Simulation summary

With PET-OMat-S+D3(BJ) (machine-learned potential), we obtain for Zr2S3Se (C2/m) a bulk modulus of 37 GPa.

With PET-OMat-S+D3(BJ) (machine-learned potential), we obtain for trigonal Hf3S5Te (#157) a bulk modulus of 34 GPa.